Calculated properties

monoclinic Sr₂P₂O₇ (strontium pyrophosphate) (C2/m), applied [001]–[010] shear of +3.38% by DFT-PBEsol → lowest Γ-point phonon frequency excluding acoustic modes (imaginary reported as negative) 48.74 cm⁻¹, average electronic part of the relative permittivity 2.735, long-wavelength index of refraction (isotropic average) 1.654
monoclinic Li₃PTeSe₃ (Cm) by optB88-vdW → lowest Γ-point phonon frequency excluding acoustic modes (imaginary reported as negative) 32.87 cm⁻¹
orthorhombic FeAl (iron monoaluminide) (Imma) by PET-OMat-S (machine-learned potential) → lowest Γ-point phonon frequency excluding acoustic modes (imaginary reported as negative) 159.9 cm⁻¹
rhombohedral MgB₂GeO₆ (R3̄), biaxially strained by +4.5% in the (112̄0) plane by DFT-r2SCAN → lowest Γ-point phonon frequency excluding acoustic modes (imaginary reported as negative) 199.5 cm⁻¹, average electronic part of the relative permittivity 3.156, long-wavelength index of refraction (isotropic average) 1.777